First-principles data

[MACE-MPA-0 (machine-learned potential)] ZrS2 (zirconium disulphide) (space group I41/amd, tetragonal) (remark: doubtful: it includes the strain energy of another functional's geometry): total energy with respect to the Fm-3m structure = -136.4 meV/atom
[LDA] ordered Ba0.5Sr0.5ZrO3 (space group Amm2, orthorhombic) (remark: doubtful: it includes the strain energy of another functional's geometry): total energy with respect to the Fm-3m structure = -3.87 meV/atom
[WC] Li3La (space group Pm-3m) (remark: doubtful: it includes the strain energy of another functional's geometry): total energy with respect to the Fm-3m structure = 79.55 meV/atom
[PBEsol] monoclinic Ba2BiTaO6: total energy with respect to the Fm-3m structure = -25.01 meV/atom